Within HSE06 on r²SCAN geometries, a Ga atom (neighbours O at 1.80, 1.83 and 1.89 Å; H at 1.57 Å; nearest metal Zn at 2.72 Å; 1.57 Å from the defect) at an O vacancy holding two H (charge 0; as two H on metals; the missing O was bonded to 2 In and 1 Ga; nearest metals Ga at 1.9 Å, In at 2.3 Å, In at 2.3 Å, In at 3.5 Å and Zn at 4.0 Å) in low-density non-crystalline InGaZnO₄ (mass density 4.75 g/cm³) (remark: such values missed their lab check; a learned potential made the glass) is found to have a C_Q (e²qQ/h) of ⁷¹Ga of 23.6 MHz and an asymmetry parameter η of the electric field gradient tensor of 0.42.